Crystal	Space group	Case	Method	Remark	Result	experiment
tetragonal Nb2MoAu2	I4/mmm	-	MS-PBEl	-	cell volume per atom 16.9 A^3/atom	-
tetragonal Al4GaAs5	I-4	-	mBJ	-	calculated E_g^dir 2.602 eV	-
rhombohedral Ba2Pd6SiAs	R-3m	-	r2SCAN	-	E_form -0.74 eV atom⁻¹	-
SrCa2Al4O9	R32	-	r2SCAN	-	E_form -3.23 eV atom⁻¹	-
orthorhombic Nb7C2N5	Immm	-1% (010) biaxial strain	r2SCAN	-	cell parameter a 3.092 Å; unit-cell parameter b 4.420 Å; cell length c 22.00 Å; density 8.221 g/cm³; average distance from each atom to its closest neighbor 2.184 Å; shortest N–X distance (X in the first shell) 2.182 Å	-
chalcopyrite CuGaSe2	I-42d	-	PBEsol	-	median photon energy of the optical transitions 2.991 eV	-
orthorhombic LiTaO3	Pnma	under 3 GPa pressure	r2SCAN	-	calculated E_gap 3.39 eV	LiTaO3 (R3c) at ambient pressure: band gap 4.7 eV
C2H7N3S2	P-1	at 3 GPa	rVV10	-	cell volume per atom 8.8 A^3/atom	-
monoclinic Pb2BiTaO6	C2/m	-2% (100) biaxial strain	PBEsol	-	directionally averaged hole effective mass (harmonic mean) 0.478 mₑ; total energy per atom referenced to zero strain 10.36 meV per atom; avg. in-plane stress (+ = tension) -5.462 GPa	-
rhombohedral Sn2PSe2	R-3m	+1.6% strain along [11-20], no Poisson relaxation	r²SCAN+D3(BJ)	-	average distance from each atom to its closest neighbor 2.718 Å; shortest Sn–X distance (X in the first shell) 2.709 Å; longest center-to-vertex distance in the Sn coordination polyhedron 2.776 Å	-
hexagonal ScSnN	P-6m2	-	PET-MAD-S 1.6 (machine-learned potential)	without LO-TO splitting	highest-frequency Γ mode without LO–TO splitting 516 cm-1	-
trigonal InGeO3	P-31m	-	DD-r²SCANH	-	calculated E_gap 3.62 eV	-
triclinic C10H7Cl2NO3S	P-1	-	rVV10	-	cell volume per atom 11.9 A^3/atom	-
CsKNa2Te2	P21/m	-	optB88-vdW	-	calculated E_gap 1.95 eV	-
C14H4Br6N4	P-1	-	PET-MAD-S 1.6+D3(BJ) (machine-learned potential)	-	lowest zone-centre optic mode frequency (negative when imaginary) 32.33 cm-1	-
CaAg2GeS3Se	P21	-	r2SCAN	-	CBM effective mass 0.53 mₑ	-